DFT results

| formula | symmetry | system | method | remark | result |
|---|---|---|---|---|---|
| GaP (F-43m) at 6.25% Be occupancy of the Ga site (1.5×10²¹ Be atoms per cm³) | - | neutral dopants in a periodic supercell, undoped r2SCAN lattice parameters, without SOC | r2SCAN meta-GGA | not checked against measurements | host-core-aligned shift of the valence band maximum (VBM) with doping 0.092 eV; unfolded spectral weight of the valence band maximum 99 %; atom-projected weight of Be at the valence band edge E_V 1.1 %; ΔE_C on doping (host-core aligned) 0.102 eV; Bloch character retained by the conduction band edge 98 %; Be contribution to the conduction band minimum 1.1 % |
| zinc-blende gallium arsenide | F-43m, no. 216 | Mo atom occupying a Ga lattice site, ground-state structure at each charge state q | r2SCAN meta-GGA | the spin is unsure | (1+/0) defect level above the top of the valence band 0.69 eV; dε(+1/0)/dP, referenced to the VBM -15 meV/GPa; pressure derivative of the (+1/0) level depth below the conduction-band minimum 125 meV/GPa |
| O vacancy with one H inside, in amorphous InSiO (cation ratio In:Si = 5:1) | - | mean across sites | r2SCAN meta-GGA | a learned potential made the glass; not checked against measurements | reaction energy per H atom for vacancy filling by H2 gas (negative if favourable), vacancy charge 0 empty and +1 filled, E_F at the conduction band minimum -0.83 eV; reaction energy per H atom for vacancy filling by H2 gas (negative if favourable), vacancy charge +2 empty and +1 filled, E_F at the conduction band minimum 0.04 eV |
| uncharged aqueous species [Co(C5H7NO4)(H2O)3] | - | octahedral, quartet, ligand bound by 1 amine N and 2 carboxyl O; ligand, in any protonation state: L-glutamate | B3LYP-D4/C-PCM with no outer waters | - | highest ν_harm 3833 cm-1 |
| amorphous HfO2 with 6.7 OH groups/nm² | - | N atom (in C8H24N4Ta; bonded to 2 C and Ta, and to Hf of the surface) of the adsorbed product of the step O-H* + Ta(NMe2)5 → O-Ta(NMe2)4* + HNMe2, at a coverage of 0.84/nm² | r²SCAN ΔSCF on r²SCAN+rVV10 geometries | its lab check passed, but had no case like this; one small patch, and a learned potential made the glass; the product may have lower forms | N 1s core-level binding energy (CLBE, from the surface's pre-adsorption vacuum level, aligned to one measured peak) 402.85 eV |
| Rh(C2H4)2Cp adsorbed on Rh(211) precovered with 11.2 H per nm² | - | A = 1.78 nm² | r²SCAN+rVV10//rev-vdW-DF2 | the same calculation in rev-vdW-DF2 missed its lab check on clean surfaces; the slab's lower magnetic state isn't used | formation energy (against Rh(C2H4)2Cp(g)) -2.90 eV; E_ads − E_ads(clean surface), positive if weaker 0.60 eV |
| wurtzite aluminum nitride | - | Zn–Li complex (Zn_{Al}–Li_{Al}), charge -1, spin 1, about Cs symmetry, nucleus: Zn with 4 N at 1.98 to 2.04 Å, part of the defect, 3.16 Å from the atom with the most spin | DD-PBE0 on HSE06 geometries | the isotropic part lacks core polarization | ⁶⁷Zn Fermi contact parameter a -11.6 MHz; axial hyperfine parameter b(⁶⁷Zn) (where A∥ = a + 2b) -1.78 MHz |
| interfacial N dangling bond backed by three Ga, with F added, in SiO2 on the polar faces of Al0.25Ga0.75N | - | 1.1 Å deep in Al0.25Ga0.75N, interface 2, N-face (000-1) Al0.25Ga0.75N/SiO2 | r2SCAN meta-GGA | one site in one model; one charge is only metastable; a lower structure may be missing; the passivant also bonds to other atoms; a nearby site is lower; a lower state of another sort isn't counted; the same calculation in HSE06 missed its lab check | thermodynamic charge transition level ε(+1/0) referenced to the Al0.25Ga0.75N valence band maximum -0.81 eV |